Computed values

At the LDA level, the (100) surface plane of Hf2RuSi2 (P4/mbm) (slab thickness = 18.8 Å) (remark: doubtful: it includes the strain energy of another functional's geometry) shows a surface energy σ of 2.68 J/m².

According to HSE, V2AuS4 (Imm2) has a DOS within ~0.2 eV of E_F of 0.487 states/eV per atom.

At the DD-RSH-CAM level, Sr3SiO5 (tristrontium silicate) (P4/ncc) shows a calculated widest DOS gap near the Fermi level E_F of 7.377 eV and a calculated energy gap between occupied and unoccupied states of 7.377 eV.

At the GGA-PBEsol level, the (11-20) surface of Sc3HfSn2C2 (P3m1) (8.3 Å film) shows a DOS within ~0.2 eV of E_F of 0.507 states/eV per atom.

At the r2SCAN+rVV10 level, a neutral Zn vacancy (next to 4 Sc and 4 Zr) in ScZr2Zn3 (P4/mmm) (24-atom cell, from the pure elements) shows a defect formation enthalpy ΔH_f of 2.00 eV.

According to r²SCAN, In substituting for Cu in 2H-CuAlO2 (P63/mmc) (1 in 8) has a substitution energy E_sub of 0.99 eV.

According to r²SCAN, In5Sn (R32) (remark: doubtful: it relaxed to a cell whose proportions differ from the given one's by over 8%; without LO-TO splitting) has a top zone-centre optical mode of 98 cm^-1.

According to vdW-DF3-opt1, Ti2Pt2S6TeSe (P1) has a V/N of 19.8 Å^3/atom.

At the MS-B86bl level, NbWMo2 (Immm) shows a DOS within ~0.2 eV of E_F of 0.438 states/eV per atom and an average band velocity magnitude at E_F of 7.677 10⁵ m/s.

According to mBEEF, neutral Sn_i in Sn12GeSiO16 (P3m1) (30-atom supercell, elemental reference states) (remark: doubtful: it includes the strain energy of another functional's geometry) has a defect formation enthalpy ΔH_f of 2.60 eV.

According to GGA-PBEsol, In6AsP5 (P31m) has a V/N of 25.8 Å^3/atom.

At the HSE level, the (11-20) surface plane of In2Ga2P3As (P3m1) (slab thickness = 6.0 Å) shows an electron affinity χ of 4.16 eV.